First-principles data

compound	case	functional	remark	result
RuOF$_4$/CH$_3$CH$_2$OH thermal ALD process for Ru on Ru(0001)	doses: 10 Pa for 2 s then 100 Pa for 10 s, with 5 s purges	a mean-field microkinetic model on r²SCAN+rVV10//rev-vdW-DF2 (worse than guessing on published processes)	this model missed its lab check; self-limited growth, with solid C favoured; may be a numerical spike; the outcome rests on a by-product's vapour pressure, which is very unsure	net Ru growth per cycle at 200 °C 0.64 atoms/nm²
thermal ALD of RuSi with RuCl4 as the first precursor and SiH4 as the co-reactant on the Ru/Si-terminated (110) face of CsCl-structured RuSi	doses: 10 Pa for 2 s then 100 Pa for 10 s, with 5 s purges	a mean-field microkinetic model on RPBE//rev-vdW-DF2 (worse than guessing on published processes)	this model missed its lab check; growth from the precursor alone may be false; some by-products' volatility is assumed; self-limited growth, off the film's composition; the amount may depend on the film's assumed reach	net Ru growth per cycle at 200 °C 3.5 atoms/nm²; net Si growth per cycle at 200 °C 5.2 atoms/nm²; net Ru growth per cycle at 300 °C 5.4 atoms/nm²; net Si growth per cycle at 300 °C 8.1 atoms/nm²; net Ru growth per cycle at 400 °C 7.8 atoms/nm²; net Si growth per cycle at 400 °C 12 atoms/nm²